Simulation summary

- rock-salt YbO: HSE06 hybrid DFT formation energy -2.8 eV atom⁻¹
- Cs₂CuScCl₆ (space group No. 225): r2SCAN+rVV10 formation energy -2.1 eV atom⁻¹